DFT results

CCHC/Rh(211) | rev-vdW-DF2 | shortest bond from adsorbate C to surface Rh: 1.95 Å | longest C-C bond length within the adsorbate: 1.46 Å | C-H bond length within the adsorbate: 1.10 Å